1. Ni<sub>3</sub>Sn<sub>4</sub> (No. 12): PBEsol + Boltzmann transport (remark: the same calculation in r2SCAN missed its lab check) electron mean free path at 295 K, as ρλ over the phonon-limited resistivity (xx, along a) 11.1 nm, electron mean free path at 295 K, as ρλ over the phonon-limited resistivity (yy, along b) 11.8 nm, electron mean free path at 295 K, as ρλ over the phonon-limited resistivity (zz) 11.0 nm, current-weighted electron mean free path at 295 K (xx, along a) 12.2 nm, current-weighted electron mean free path at 295 K (yy, along b) 13.0 nm, current-weighted electron mean free path at 295 K (zz) 11.9 nm